Formula, Symmetry, System, Theory, Remark, Result
C11b NbSi2, -, "+4.5% shear, axes [100] and [001]", MGGAC, -, average DOS within approximately ±0.2 eV of the Fermi level 0.283 states/eV per atom; Fermi velocity averaged over the Fermi surface 7.426 10⁵ m/s
MgInSnSb, P4mm, -0.75% uniaxial strain along [001], GGA-PBEsol, doubtful, average DOS within approximately ±0.2 eV of the Fermi level 0.437 states/eV per atom; Fermi velocity averaged over the Fermi surface 9.356 10⁵ m/s
CoRhScGe, #216, at 15 GPa, r²SCAN, -, average DOS within approximately ±0.2 eV of the Fermi level 0.276 states/eV per atom; Fermi velocity averaged over the Fermi surface 5.234 10⁵ m/s; spin polarisation in the vicinity of the Fermi level 87.05 %; maximum local spin moment 1.129 μB
Ru4Ag3, #166, -, r2SCAN-L, -, average DOS within approximately ±0.2 eV of the Fermi level 0.976 states/eV per atom
NiMnFe2, #225, -, MS-PBEl, -, average DOS within approximately ±0.2 eV of the Fermi level 1.166 states/eV per atom; Fermi velocity averaged over the Fermi surface 1.777 10⁵ m/s; spin polarisation in the vicinity of the Fermi level -7.44 %; maximum local spin moment 2.748 μB
CuLaPO, #166, -, r²SCAN, -, average DOS within approximately ±0.2 eV of the Fermi level 0.460 states/eV per atom
Rh5IrWTa, #38, -, SG4, -, average DOS within approximately ±0.2 eV of the Fermi level 0.561 states/eV per atom
Ag4Au3Mg2, #12, at 10 GPa, DFT-LDA, -, average DOS within approximately ±0.2 eV of the Fermi level 0.229 states/eV per atom
BiNiPbF, #129, "uniaxial ε_[001] = +1.5%, ε⊥ = 0", WC, "doubtful: the k-mesh, or the interpolation on it, may be too coarse", average DOS within approximately ±0.2 eV of the Fermi level 0.632 states/eV per atom
MoB, I41/amd, -, HISS, -, average DOS within approximately ±0.2 eV of the Fermi level 0.260 states/eV per atom
FeKO3, #221, same cell size and shape as KOsO3, LDA (VWN), -, average DOS within approximately ±0.2 eV of the Fermi level 0.389 states/eV per atom; spin polarisation in the vicinity of the Fermi level -50.49 %; maximum local spin moment 2.633 μB
CaMnAu2, Fm-3m, -, TM, -, average DOS within approximately ±0.2 eV of the Fermi level 0.549 states/eV per atom; Fermi velocity averaged over the Fermi surface 6.912 10⁵ m/s; spin polarisation in the vicinity of the Fermi level -33.95 %; maximum local spin moment 4.121 μB
In2Ir3Sr, #191, -, GGA-PBEsol, -, average DOS within approximately ±0.2 eV of the Fermi level 0.636 states/eV per atom
NiGe, #12, biaxially strained by +0.5% in the (001) plane, r²SCAN, -, average DOS within approximately ±0.2 eV of the Fermi level 0.368 states/eV per atom; strain energy per atom 0.529 meV atom⁻¹; mean in-plane stress (negative in compression) 1.299 GPa
W2Co3Ag3, Amm2, +0.75% shear strain between [100] and [001], GGA-PBEsol, -, average DOS within approximately ±0.2 eV of the Fermi level 1.020 states/eV per atom; strain energy per atom 0.132 meV atom⁻¹; shear stress component 0.398 GPa
Cu4CdMgP4, #12, -, HSE, -, average DOS within approximately ±0.2 eV of the Fermi level 0.348 states/eV per atom
NiPtCo4, #187, -, HSEsol, -, average DOS within approximately ±0.2 eV of the Fermi level 0.291 states/eV per atom; spin polarisation in the vicinity of the Fermi level -15.29 %; maximum local spin moment 2.221 μB
Ba4AlInSn2Sb2, Pm, -, r²SCAN, -, average DOS within approximately ±0.2 eV of the Fermi level 0.079 states/eV per atom
Hg2ZnSSe2, #156, at 3 GPa, PBEsol+D3(BJ), -, average DOS within approximately ±0.2 eV of the Fermi level 0.421 states/eV per atom
TaNbGe, #129, -, OFR2, -, average DOS within approximately ±0.2 eV of the Fermi level 0.510 states/eV per atom
Ge3Se2S, Amm2, -1.6% biaxial strain in the (001) plane, r2SCAN-L, -, average DOS within approximately ±0.2 eV of the Fermi level 0.074 states/eV per atom
Ti3Te, Pm-3n, -, r2SCAN+SOC, -, average DOS within approximately ±0.2 eV of the Fermi level 1.438 states/eV per atom
AuCu3-type Sn3U, -, -, DFT-LDA, "not the ground state; doubtful: a missing or small moment may come from starting with too little spin, or none", average DOS within approximately ±0.2 eV of the Fermi level 1.637 states/eV per atom; Fermi velocity averaged over the Fermi surface 2.134 10⁵ m/s; maximum local spin moment 0.001 μB
Ti5Se3S, Cm, -, SCAN, -, average DOS within approximately ±0.2 eV of the Fermi level 0.709 states/eV per atom